{"compound": "Sr5Bi2OS", "space_group": "P4/mmm", "system": "electrons", "method": "HSE06+SOC", "S at carrier concentration 1e+18 cm⁻³ and T = 900 K [μV K⁻¹]": -534, "S at carrier concentration 1e+19 cm⁻³ and T = 900 K [μV K⁻¹]": -356, "S at carrier concentration 1e+20 cm⁻³ and T = 900 K [μV K⁻¹]": -181, "S at carrier concentration 1e+21 cm⁻³ and T = 900 K [μV K⁻¹]": -89}
{"compound": "Ba(IO3)2", "space_group": "C2/c", "system": "holes", "method": "HSE06+SOC", "S at carrier concentration 1e+18 cm⁻³ and T = 900 K [μV K⁻¹]": 776, "S at carrier concentration 1e+19 cm⁻³ and T = 900 K [μV K⁻¹]": 578, "S at carrier concentration 1e+20 cm⁻³ and T = 900 K [μV K⁻¹]": 380, "S at carrier concentration 1e+21 cm⁻³ and T = 900 K [μV K⁻¹]": 184}
{"compound": "rhombohedral Li8Pb3 intermetallic", "space_group": "R-3m", "system": "valence-band holes", "method": "HSE06+SOC", "S at carrier concentration 1e+21 cm⁻³ and T = 900 K [μV K⁻¹]": 5}
{"compound": "monoclinic barium tantalum sulfide Ba3Ta2S8", "space_group": "P2/m", "system": "electrons as charge carriers", "method": "HSE06+SOC", "S at carrier concentration 1e+21 cm⁻³ and T = 900 K [μV K⁻¹]": -27}